DFT results

Within r²SCAN, trigonal MgCdZnTe3 (P3m1) is found to have a cell volume per atom of 33 Å3/atom. Within GGA-PBE, HfZrO4 (P-4m2) (+2.4% biaxial strain in the (001) plane) is found to have a cell volume per atom of 12 Å3/atom. Ga3AlN4 (Pm) (-3% biaxial strain in the (001) plane) was studied in PBE+D3, where its cell volume per atom equals 11 Å3/atom. FeNi3Si2 (P-3m1) (at 6 GPa) was studied in MACE-MPA-0 (machine-learned potential), where its cell volume per atom equals 11 Å3/atom.